Simulation summary

Within DFT (LDA), tetragonal MoB (-2.4% biaxial strain in the (001) plane, other dimensions held) (remark: doubtful) is found to have an energy relative to the unstrained structure of 31.81 meV per atom.
monoclinic SnSi3O8 (C2) (+1% biaxial strain in the (001) plane) was studied in rigid-ion Morse (force field), where its energy relative to the unstrained structure equals 0.293 meV per atom and its mean in-plane stress σ_∥ (positive = tensile) equals 0.320 GPa.
Within DFT-PBEsol, KMgScN2 (P-4m2) (+2.4% uniaxial strain along [001], other dimensions held) is found to have an energy relative to the unstrained structure of 2.227 meV per atom and a longitudinal stress in uniaxial tension (+) or compression (−) of 1.548 GPa.
Within DFT-PBE, rhombohedral AlInN2 (R-3m) (+2.25% uniaxial strain along [0001]) is found to have an energy relative to the unstrained structure of 6.995 meV per atom and a longitudinal stress in uniaxial tension (+) or compression (−) of 9.176 GPa.